Calculated properties

At the r2SCAN+rVV10 level, the CaI₂/MoSSe vdW heterojunction shows an interface binding energy of 11.4 meV/Å², a d_interlayer of 3.71 angstrom and an interface dipole of -0.0751 eV.
According to r2SCAN+rVV10, P-3m1 Ag2F(10-10) on Pnma PtSi(011) has a work of separation of 2.22 J m⁻², a smallest cross-interface atomic separation of 1.64 angstrom and a contact potential of 0.0230 eV.
At the r2SCAN+rVV10 level, a film of hexagonal C(0001) on Ag₂ZnSnS₄(110) shows a smallest cross-interface atomic separation of 3.37 angstrom and an interface dipole of -0.844 eV.
According to r2SCAN with HSE06 band edges, an Y₅Si₃/Si(100) Schottky junction has a Schottky barrier height for electrons of 0.168 eV and a Schottky barrier height for holes of 0.951 eV.
According to r2SCAN, Zn2Sn2Sb3N (C2) has an atomic volume of 25.8 A^3/atom.
At the r2SCAN+rVV10 with HSE06 band edges level, Sm₂O₂S(0001) grown on AlP(111)A (remark: 4f levels left out) shows a valence-band edge of Sm₂O₂S above that of AlP of -1.90 eV and a conduction-band edge of Sm₂O₂S above that of AlP of -0.233 eV.
According to r2SCAN+rVV10, Pbcn V2C(110) on Im-3m Mo(110), fit 3 has a work of separation of 5.08 J m⁻², a smallest cross-interface atomic separation of 2.32 angstrom and a contact potential of -0.798 eV.
At the r2SCAN+rVV10 level, a film of rhombohedral LaAlO₃(0001) on CsICl₂(01-12) shows a work of separation of 0.393 J m⁻², a smallest cross-interface atomic separation of 2.72 angstrom and an interface dipole of 0.00467 eV.
At the r2SCAN+rVV10 with HSE06 band edges level, ZrSe2 on GaSe (remark: this method failed a lab check: barrier for holes) shows a valence-band edge of GaSe above that of ZrSe₂ of -0.397 eV.
At the r2SCAN+rVV10 level, a film of CuGaO₂(01-12) on PbSe(100) shows a work of separation of 0.700 J m⁻², a smallest cross-interface atomic separation of 2.69 angstrom and an interface dipole of 0.572 eV.
According to r2SCAN+rVV10 with HSE06 band edges, P63/mmc BaNiO3(10-10) on R-3m Ba3P2O8(0001) has a valence-band edge of BaNiO₃ above that of Ba₃P₂O₈ of 0.134 eV and a conduction-band edge of BaNiO₃ above that of Ba₃P₂O₈ of -3.73 eV.
At the r2SCAN+rVV10 level, a film of Cu(111) on GaSe(0001) (P6₃/mmc) shows a smallest cross-interface atomic separation of 2.46 angstrom and an interface dipole of 0.876 eV.
According to r2SCAN+rVV10 with HSE06 band edges, Fdd2 PtF4(010) on P4/nmm PbClF(001), fit 2 has a valence-band edge of PtF₄ above that of PbClF of -0.730 eV and a conduction-band edge of PtF₄ above that of PbClF of -1.72 eV.
According to r2SCAN+rVV10 with HSE06 band edges, KAlF₄(001) grown on rhombohedral Al₂O₃(01-12) has a valence-band edge of KAlF₄ above that of Al₂O₃ of -1.74 eV and a conduction-band edge of KAlF₄ above that of Al₂O₃ of -0.236 eV.
According to r2SCAN+rVV10, I4/mmm Ca4Sb2O(001) on Fm-3m NaI(100) has a work of separation of 0.650 J m⁻², a smallest cross-interface atomic separation of 3.15 angstrom and an interface dipole of 0.0774 eV.
According to r2SCAN+rVV10, Fm-3m Au(111) on C2/c GdNbO4(010) (remark: this method failed a lab check: work of separation) has a work of separation of 0.571 J m⁻².
At the r2SCAN+rVV10 level, P63/mmc Ti(0001) on P63mc AlN(10-10) shows a smallest cross-interface atomic separation of 1.98 angstrom and an interface dipole of 0.910 eV.
According to r2SCAN+rVV10, a film of Pr(0001) on MgAl₂O₄(111) has a smallest cross-interface atomic separation of 2.38 angstrom.
At the r2SCAN+rVV10 level, the Cd(10-10)–1L-SnS₂ interface shows an E_vac(with sheet) − E_vac(without sheet) of 0.956 eV.
At the r2SCAN+rVV10 level, P63/mmc BaAgSb(0001) on R-3m Bi2GeTe4(0001) shows a work of separation of 0.448 J m⁻², a smallest cross-interface atomic separation of 3.32 angstrom and an interface dipole of -2.32 eV.
At the r2SCAN+rVV10 level, a film of Si(111) on trigonal La₂O₃(0001), lattice match 2 shows a smallest cross-interface atomic separation of 1.69 angstrom.
At the r2SCAN+rVV10 with HSE06 band edges level, InGaN₂(010) [wurtzite (10-10)] grown on IrF₃(01-12) shows a valence-band edge of InGaN₂ above that of IrF₃ of -0.0681 eV and a conduction-band edge of InGaN₂ above that of IrF₃ of -1.70 eV.
At the r2SCAN level, InTi4N3 (P63/mmc) shows a calculated VBM–CBM gap of 0.00 eV.
At the r2SCAN level, Zr₇N₈ (P-1) shows a magnetic moment of 0.00 μ_B/atom.